First-principles data

the reaction MoF6(g) + 3/2 SiH4(g) → Mo(s) + 3/2 SiF4(g) + 3 H2(g); CCSD(T) with measured sublimation enthalpies; heat of reaction at 298 K (ΔH) -9.29 eV
reaction Rh(hfac)(CO)2(g) + 7 H2O(g) → Rh(s) + CF3CHO(g) + 5 CO2(g) + 11/2 H2(g) + 3 HF(g), hfac: hexafluoroacetylacetonate; ωB97M-V with measured sublimation enthalpies (remark: this method missed its lab check); heat of reaction at 298 K (ΔH) 0.02 eV
reaction Ru(CH3)Cp(CO)2(g) + 8 CH3CH(CH3)OH(g) → Ru(s) + 8 CH3C(CH2)OH(g) + 2 CO(g) + 6 CH4(g); CCSD(T) with measured sublimation enthalpies; heat of reaction at 298 K (ΔH) 3.97 eV